compound, case, theory, remark, result
bilayer of WSSe (S-W-Se from the bottom) in AbA CaC stacking, "stacking listed bottom to top, anions in uppercase", r2SCAN+rVV10, not checked against measurements, "valence band edge Ev at the zone centre relative to the vacuum above the top surface -4.501 eV; projected weight of the highest-energy valence band state on layer 1 from the bottom 84 %; projected weight of the highest-energy valence band state on layer 2 from the bottom 16 %; conduction band minimum at K relative to the top vacuum level -3.465 eV; layer-resolved CBM weight (layer 1, numbered bottom to top) 0.00 %; layer-resolved CBM weight (layer 2, numbered bottom to top) 100 %"
monolayer SnS in the SnS-type structure, initially polar structure relaxed at +2% zigzag strain and fixed armchair cell length, r2SCAN+rVV10, not checked against measurements, valence band edge Ev at the zone centre relative to the vacuum above the top surface -4.985 eV; E_CBM(0.80 Γ→Y) − E_vac (top side) -3.007 eV
a 5-layer stack of BN in Ab Bc Ca Bc Cb stacking, "sites lettered from the bottom, anions in capitals", optB86b-vdW, not checked against measurements, "valence band maximum with respect to the top-surface vacuum level -5.866 eV; EC − E_vac,top -1.730 eV"
antiparallel bilayer ZrSe₂ with AbC AcB stacking, "under a normal load of 2 GPa, stacking sequence read from the bottom, uppercase = anion", HSE06 on r2SCAN+rVV10 geometries, not checked against measurements, "valence band edge Ev at the zone centre relative to the vacuum above the top surface -6.117 eV; projected weight of the highest-energy valence band state on layer 1 from the bottom 68 %; projected weight of the highest-energy valence band state on layer 2 from the bottom 32 %; vacuum-aligned CBM at M (top-side vacuum reference) -4.981 eV; layer-resolved CBM weight (layer 1, numbered bottom to top) 11 %; layer-resolved CBM weight (layer 2, numbered bottom to top) 89 %"